Computed values

A gold interstitial defect in monoclinic Al7BN8 [Cm] (alloy with an ordered atomic arrangement) was studied in hybrid DFT (HSE06), where its distance from the Au atom to its nearest neighbour, B (charge +1) equals 1.97 Å, its distance from the Au atom to its nearest neighbour, B (charge -1) equals 1.94 Å, its distance from the Au atom to its nearest neighbour, B (charge -2) equals 1.96 Å and its distance from the Au atom to its nearest neighbour, B (charge -3) equals 1.98 Å.